## cadmium(II) selenide [No. 216], [111] tensile deformation with full transverse and shear relaxation
r²SCAN results
transverse strain (perpendicular to the load and to [1-10], at 1% tensile strain): -0.3 %
transverse strain (perpendicular to the load and to [1-10], at 2.5% tensile strain): -0.8 %
transverse strain (perpendicular to the load and to [1-10], at 5% tensile strain): -1.5 %
transverse strain (perpendicular to the load and to [1-10], at 7.5% tensile strain): -2.1 %
transverse strain (perpendicular to the load and to [1-10], at 10% tensile strain): -2.7 %
transverse strain (perpendicular to the load and to [1-10], at 12.5% tensile strain): -3.2 %